Crystal	Space group	Theory	Interband ε2 (0.5 eV)	Interband ε2 (0.75 eV)	Interband ε2 (1 eV)	Interband ε2 (1.25 eV)	Interband ε2 (1.5 eV)	Interband ε2 (2 eV)
MgTiAgAu	F-43m	r2SCAN meta-GGA	61	54	37	25	19	14